Simulation summary

aqueous oxidation of the Si-H bond of SiH-H on an edge of a ten-atom cage cut from silicon and capped with H, as on a (100) face (a cluster model of silicon) by H2SO5, 1 mol dm⁻³ preassociated etchant, 3 further water molecules treated explicitly, oxidation in one elementary step
functional: ωB97M-V/SMD//B3LYP-D4
remark: this method missed its lab check
Eel(reactant complex) − Eel(separated reactants): -24.4 kJ mol⁻¹
electronic energy of the post-reaction complex with respect to the separated reactants: -466.9 kJ mol⁻¹

aqueous cleavage of the Si-N bond of Si(SiH3)2(NH2)-NHSiH3 (a cluster model of silicon-rich nitride) by F⁻, 1 M etchant, 3 more waters treated explicitly, associative channel
functional: ωB97M-V/SMD//B3LYP-D4
remark: this method missed its lab check
Eel(reactant complex) − Eel(separated reactants): -39.6 kJ mol⁻¹
relative electronic energy of TS1 (Si–F bond forming, separated reactants = 0): -39.0 kJ mol⁻¹
electronic energy of the first intermediate (adduct) relative to the separated reactants: -47.2 kJ mol⁻¹
electronic energy of the hydrogen-transfer transition state (TS2) referenced to the infinitely separated reactants: 2.7 kJ mol⁻¹
ΔE_elec of INT2 (adduct) vs. separated reactants: -3.2 kJ mol⁻¹
electronic energy of the post-reaction complex with respect to the separated reactants: -61.3 kJ mol⁻¹